HSE06 gives orthorhombic Li2CuN [Pbcm] a magnetic moment of 0.0 μB per atom. r2SCAN predicts that TiNiPd2 [P4/mmm] has a magnetic moment of 0.0 μB per atom. r2SCAN predicts that monoclinic NaPt2IO8 [C2/m] has a magnetic moment of 0.0 μB per atom. HSE06 gives trigonal barium antimonate [P-31m] a magnetic moment of 0.0 μB per atom. r2SCAN predicts that hexagonal LiLu2Pt3 [P6_3/mmc] has a magnetic moment of 0.0 μB per atom. r2SCAN+U predicts that tetragonal PuVO4 [I4_1/amd] has a magnetic moment of 0.0 μB per atom. PBE predicts that trigonal Nb6C3Te5 [P31m] has a magnetic moment of 0.0 μB per atom. PBE predicts that trigonal Th2OsTe2 [P-3m1] has a magnetic moment of 0.0 μB per atom. HSE06 gives tetragonal CuAuI4 [P4_2/mcm] a magnetic moment of 0.0 μB per atom. r2SCAN gives tetragonal Sr2La7Fe2N9 [I4/mmm] a magnetic moment of 0.0 μB per atom. r2SCAN gives tetragonal aluminum thiophosphate [P-42c] a magnetic moment of 0.0 μB per atom. r2SCAN predicts that Bi2OCl3F [P-1] has a magnetic moment of 0.0 μB per atom. PBE predicts that orthorhombic barium metasilicate [Pnma] has a magnetic moment of 0.0 μB per atom. r2SCAN gives Tm2In [I4/mmm] (remark: 4f moments left out; the magnetic order is undecided) a magnetic moment of 0.0 μB per atom. PBE predicts that tetragonal Mg2CuAlGe2 [P-4m2] has a magnetic moment of 0.0 μB per atom. r2SCAN+rVV10 predicts that Ba2AuSbO3 [I4mm] has a magnetic moment of 0.0 μB per atom. optB86b-vdW gives cubic TlAcSe2 [Fm-3m] a magnetic moment of 0.0 μB per atom. PBEsol predicts that tetragonal ZrVSb [I4/mmm] has a magnetic moment of 0.0 μB per atom. r2SCAN+rVV10 predicts that Ni2TaTe3 [P21/m] has a magnetic moment of 0.0 μB per atom. r2SCAN predicts that orthorhombic VW4C4N [Pmm2] has a magnetic moment of 0.0 μB per atom. PBEsol gives rhombohedral LiLa2NiO6 [R-3] a magnetic moment of 0.1 μB per atom. r2SCAN predicts that tetragonal MnCuAl2 [I4/mmm] has a magnetic moment of 0.0 μB per atom. r2SCAN+rVV10 gives Tl2Pt3S4 [P2/m] a magnetic moment of 0.0 μB per atom. PBE predicts that monoclinic arsenic trioxide [P2_1/c] has a magnetic moment of 0.0 μB per atom. r2SCAN+U gives Li2Fe4O7 [P-1] a magnetic moment of 0.0 μB per atom. r2SCAN+rVV10 gives tetragonal Zr2Ni3ZnGa2 [P-4m2] a magnetic moment of 0.0 μB per atom. r2SCAN gives cubic potassium tellurate [Fd-3m] a magnetic moment of 0.0 μB per atom. r2SCAN gives tetragonal ScMoGe [I4/mmm] a magnetic moment of 0.0 μB per atom. PBE gives monoclinic Si(SeO3)2 [P2_1/c] a magnetic moment of 0.0 μB per atom. r2SCAN+rVV10 gives tetragonal copper(I) vanadate [I-42m] a magnetic moment of 0.0 μB per atom. r2SCAN gives orthorhombic PdCrO4 [Cmcm] a magnetic moment of 0.0 μB per atom. r2SCAN+U gives tetragonal Sr3Fe2O4Cl2 [I4/mmm] a magnetic moment of 0.0 μB per atom.